With r²SCAN, we obtain for Cr at the (10-11)[1-210] symmetric tilt grain boundary in hcp Ru (substituting on the most compressed Ru site, one solute atom per 0.66 nm²) (remark: this method missed its lab check) a segregation energy ΔE_seg from a bulk Ru substitutional site (negative if bound) of -0.22 eV.